Simulation summary

* GaTi3N2 (P63/mmc, hexagonal), rhenium dissolved at low concentration: r2SCAN meta-GGA dissolution energy of rhenium 0.60 eV, solution enthalpy ΔH_sol of Re at the solid solubility limit 0.99 eV, Re-induced volume change per dopant atom -1.2 Å3